DFT results

manganous bromide [P-3m1]
functional: r²SCAN+U+rVV10
density: 4.48 g cm⁻³
energy above the convex hull of competing phases: 15 meV/atom
experiment: MnBr2 (hexagonal, P-3m1): density = 4.39 g/cm³

Ag<sub>5</sub>PO<sub>4</sub> [P2]
functional: r²SCAN+rVV10
density: 7.43 g cm⁻³
energy above the convex hull of competing phases: 40 meV/atom
cohesive energy: 4.04 eV per atom
density of states at the Fermi energy: 0.05 per eV per atom

Sn3O5Te [P-1]
functional: r²SCAN+rVV10
density: 6.53 g cm⁻³
energy above the convex hull of competing phases: 43 meV/atom
cohesive energy: 4.63 eV per atom
density of states at the Fermi energy: 0.06 per eV per atom

lanthanum yttriate [R-3]
functional: r2SCAN meta-GGA
density: 5.71 g cm⁻³
energy above the convex hull of competing phases: 58 meV/atom
cohesive energy: 7.03 eV per atom

YSbSe<sub>4</sub> [P2<sub>1</sub>/m]
functional: r²SCAN+rVV10
density: 5.24 g cm⁻³
energy above the convex hull of competing phases: 77 meV/atom
cohesive energy: 3.96 eV per atom

Sc3Si4Bi3 [C2/m]
functional: r²SCAN+rVV10
density: 6.33 g cm⁻³
energy above the convex hull of competing phases: 66 meV/atom
cohesive energy: 4.42 eV per atom
density of states at the Fermi energy: 0.35 per eV per atom

FeCN3H6Se2 [P-1]
functional: r²SCAN+rVV10
density: 2.75 g cm⁻³
energy above the convex hull of competing phases: 9 meV/atom
cohesive energy: 3.91 eV per atom

CsTaS4 [Cm]
functional: r2SCAN meta-GGA
density: 3.08 g cm⁻³
energy above the convex hull of competing phases: 57 meV/atom
cohesive energy: 4.50 eV per atom

ScFeCoO<sub>4</sub> [R3m]
functional: r²SCAN+U
density: 4.61 g cm⁻³
energy above the convex hull of competing phases: 35 meV/atom

Mn<sub>2</sub>ZnNa<sub>9</sub>O<sub>3</sub>F<sub>9</sub> [R3m]
functional: r²SCAN+U
density: 3.36 g cm⁻³
energy above the convex hull of competing phases: 23 meV/atom

AgMn<sub>5</sub>As<sub>2</sub> [Amm2]
functional: r²SCAN+rVV10
density: 6.89 g cm⁻³
energy above the convex hull of competing phases: 78 meV/atom
cohesive energy: 3.54 eV per atom
density of states at the Fermi energy: 0.35 per eV per atom

GeBi2Po2Te2 [R-3m]
functional: r²SCAN+D4
density: 8.14 g cm⁻³
energy above the convex hull of competing phases: 56 meV/atom

Sr2CoRh [P2/m]
functional: r2SCAN meta-GGA
density: 4.51 g cm⁻³
energy above the convex hull of competing phases: 55 meV/atom
cohesive energy: 3.54 eV per atom
density of states at the Fermi energy: 0.54 per eV per atom

CoMnAsF [Pmmn]
functional: r²SCAN+rVV10
density: 5.77 g cm⁻³
energy above the convex hull of competing phases: 220 meV/atom
cohesive energy: 4.16 eV per atom
density of states at the Fermi energy: 0.48 per eV per atom

IrY<sub>2</sub>Se<sub>5</sub> [P2<sub>1</sub>/m]
functional: r²SCAN+rVV10
density: 7.06 g cm⁻³
energy above the convex hull of competing phases: 133 meV/atom
cohesive energy: 5.12 eV per atom
density of states at the Fermi energy: 0.36 per eV per atom

Fe<sub>3</sub>Sc<sub>2</sub>Si<sub>3</sub> [Cmcm]
functional: r2SCAN meta-GGA
density: 4.94 g cm⁻³
energy above the convex hull of competing phases: 223 meV/atom
cohesive energy: 4.87 eV per atom
density of states at the Fermi energy: 0.63 per eV per atom

titanium(IV) carbonate [P2<sub>1</sub>/c]
functional: r²SCAN+rVV10
density: 2.92 g cm⁻³
energy above the convex hull of competing phases: 28 meV/atom
cohesive energy: 6.18 eV per atom

Pd<sub>2</sub>V<sub>2</sub>Mg [I4/mmm]
functional: GGA-PBEsol
density: 7.74 g cm⁻³
energy above the convex hull of competing phases: 104 meV/atom
density of states at the Fermi energy: 0.89 per eV per atom

SnMoSe5 [P3]
functional: r²SCAN+rVV10
density: 6.03 g cm⁻³
energy above the convex hull of competing phases: 103 meV/atom
cohesive energy: 3.69 eV per atom

chlorine trifluoride [Cmc2<sub>1</sub>]
functional: rev-vdW-DF2
density: 2.51 g cm⁻³
energy above the convex hull of competing phases: 9 meV/atom
experiment: ClF3 (solid, Pnma): density = 2.53 g/cm³ (153 K)

Nb<sub>4</sub>Ge<sub>3</sub> [P-3m1]
functional: r2SCAN meta-GGA
density: 8.13 g cm⁻³
energy above the convex hull of competing phases: 123 meV/atom
cohesive energy: 5.73 eV per atom
density of states at the Fermi energy: 0.52 per eV per atom

Au<sub>4</sub>Mn<sub>2</sub>Ca [I4/mmm]
functional: r2SCAN meta-GGA
density: 11.90 g cm⁻³
energy above the convex hull of competing phases: -10 meV/atom
cohesive energy: 3.71 eV per atom
density of states at the Fermi energy: 0.39 per eV per atom

BeOsKH<sub>7</sub> [P1]
functional: r2SCAN meta-GGA
density: 3.67 g cm⁻³
energy above the convex hull of competing phases: -56 meV/atom
cohesive energy: 3.15 eV per atom

MoVS<sub>4</sub>F [R3m]
functional: r²SCAN+rVV10
density: 4.00 g cm⁻³
energy above the convex hull of competing phases: 283 meV/atom
cohesive energy: 4.53 eV per atom

FeSc2TaS6 [Cmc21]
functional: r²SCAN+rVV10
density: 4.43 g cm⁻³
energy above the convex hull of competing phases: 70 meV/atom
cohesive energy: 5.54 eV per atom

Zn<sub>2</sub>PdCo [Fm-3m]
functional: r2SCAN meta-GGA
density: 9.30 g cm⁻³
energy above the convex hull of competing phases: 89 meV/atom
cohesive energy: 3.19 eV per atom
density of states at the Fermi energy: 0.31 per eV per atom

ThCN [C2/m]
functional: r2SCAN meta-GGA
density: 8.42 g cm⁻³
energy above the convex hull of competing phases: 30 meV/atom
cohesive energy: 7.26 eV per atom

Sr2Ge2Si [P21/m]
functional: r2SCAN meta-GGA
density: 4.43 g cm⁻³
energy above the convex hull of competing phases: 26 meV/atom
cohesive energy: 3.76 eV per atom
density of states at the Fermi energy: 0.22 per eV per atom

Gd2Ni2O5 [Pmc21]
functional: r²SCAN+U
density: 7.65 g cm⁻³
energy above the convex hull of competing phases: 190 meV/atom

Hf2B [Pmn21]
functional: r2SCAN meta-GGA
density: 12.66 g cm⁻³
cohesive energy: 6.83 eV per atom
density of states at the Fermi energy: 0.426 per eV per atom

FeCrGe [P-62m]
functional: r2SCAN meta-GGA
density: 7.27 g cm⁻³
energy above the convex hull of competing phases: 74 meV/atom
cohesive energy: 3.98 eV per atom
density of states at the Fermi energy: 0.56 per eV per atom

Ga<sub>2</sub>B<sub>3</sub> [P1]
functional: r2SCAN meta-GGA
density: 4.65 g cm⁻³
energy above the convex hull of competing phases: 57 meV/atom
cohesive energy: 4.79 eV per atom
density of states at the Fermi energy: 0.11 per eV per atom